Calculated properties

Formula  Symmetry  Case  Theory  Remark  Result  experiment
Mg₂ZnO₃  #164  +1% strain applied along the [0001] axis  DFT-PBE  -  unit-cell edge length a 3.022 angstrom; unit cell dimension c 7.468 angstrom; crystallographic density Dx 4.553 g/cm^3; average nearest-neighbor distance 2.132 angstrom; distance from zinc to the closest atom in its first coordination shell 2.173 angstrom; maximum first-shell Zn–neighbour separation r_max 2.173 angstrom  -
NbW₂S₆  -  2D form  DFT (LDA)  -  unit-cell edge length a 3.187 angstrom; unit-cell edge length b 16.58 angstrom; average nearest-neighbor distance 2.387 angstrom; vertical distance between the top and bottom atoms 3.109 angstrom; distance from niobium to the closest atom in its first coordination shell 2.418 angstrom; maximum first-shell Nb–neighbour separation r_max 2.447 angstrom  -
Sc₂AlP₃  #187  under 5 GPa pressure  DFT-PBEsol  -  unit-cell edge length a 3.589 angstrom; unit cell dimension c 9.154 angstrom; crystallographic density Dx 3.412 g/cm^3; average nearest-neighbor distance 2.560 angstrom; distance from scandium to the closest atom in its first coordination shell 2.585 angstrom; maximum first-shell Sc–neighbour separation r_max 2.609 angstrom  -
Ni₃In₂Bi₂  #12  (100) biaxial strain, ε = +3%  DFT-r2SCAN  -  unit-cell edge length a 12.55 angstrom; unit-cell edge length b 4.257 angstrom; unit cell dimension c 5.635 angstrom; crystallographic density Dx 9.724 g/cm^3; average nearest-neighbor distance 2.622 angstrom; distance from bismuth to the closest atom in its first coordination shell 2.636 angstrom  -
ordered Sc₀.₂₅Ga₀.₅Al₀.₂₅N  #111  -  DFT-PBEsol  -  unit-cell edge length a 4.579 angstrom; unit cell dimension c 4.516 angstrom; crystallographic density Dx 4.689 g/cm^3; average nearest-neighbor distance 1.942 angstrom; distance from nitrogen to the closest atom in its first coordination shell 1.909 angstrom; maximum first-shell N–neighbour separation r_max 2.055 angstrom  -
MgMo₄Al  #12  (001) biaxial strain, ε = -2.4%  DFT-r2SCAN  -  unit-cell edge length a 9.454 angstrom; unit-cell edge length b 3.178 angstrom; unit cell dimension c 6.653 angstrom; crystallographic density Dx 7.652 g/cm^3; average nearest-neighbor distance 2.651 angstrom; distance from magnesium to the closest atom in its first coordination shell 2.806 angstrom  -
LaRu₂Cd₂B  #123  (001) biaxial strain, ε = +4.5%  DFT-PBEsol  -  unit-cell edge length a 4.446 angstrom; unit cell dimension c 5.715 angstrom; crystallographic density Dx 8.477 g/cm^3; average nearest-neighbor distance 2.476 angstrom; distance from boron to the closest atom in its first coordination shell 2.223 angstrom; maximum first-shell B–neighbour separation r_max 2.223 angstrom  -
ordered In₁.₅Al₀.₅O₃  #146  -  DFT-PBEsol  -  unit-cell edge length a 5.337 angstrom; unit cell dimension c 14.07 angstrom; crystallographic density Dx 6.710 g/cm^3; average nearest-neighbor distance 1.996 angstrom  -
TaVTe8  P422  +2.4% biaxial strain in the (110) plane  DFT-PBE  -  unit-cell edge length a 6.621 angstrom; unit cell dimension c 7.072 angstrom; crystallographic density Dx 6.714 g/cm^3; average nearest-neighbor distance 2.863 angstrom; distance from tellurium to the closest atom in its first coordination shell 2.858 angstrom; maximum first-shell Te–neighbour separation r_max 3.240 angstrom  -
pyrochlore-type lanthanum zirconium oxide  -  -1% strain applied along the [111] axis  DFT-PBEsol  -  unit-cell edge length a 10.72 angstrom; crystallographic density Dx 6.167 g/cm^3; average nearest-neighbor distance 2.153 angstrom; distance from lanthanum to the closest atom in its first coordination shell 2.312 angstrom; maximum first-shell La–neighbour separation r_max 2.618 angstrom; mean lateral strain ε_lat 0.273 %  unstrained La2Zr2O7 (pyrochlore, Fd-3m): a = 10.786 Å (single crystal, X-ray diffraction), density 6.05 g/cm³ (ceramic, theoretical X-ray density, XRD lattice constant)
MoSiC₂  #160  -  DFT-PBE  -  unit-cell edge length a 3.112 angstrom; unit cell dimension c 16.77 angstrom; crystallographic density Dx 5.243 g/cm^3; average nearest-neighbor distance 1.937 angstrom  -
B2 TiCo  #221  -  DFT-PBE  doubtful  unit-cell edge length a 2.971 angstrom; crystallographic density Dx 6.765 g/cm^3; average nearest-neighbor distance 2.573 angstrom; distance from titanium to the closest atom in its first coordination shell 2.573 angstrom; maximum first-shell Ti–neighbour separation r_max 2.573 angstrom  a = 2.995 Å (CsCl type)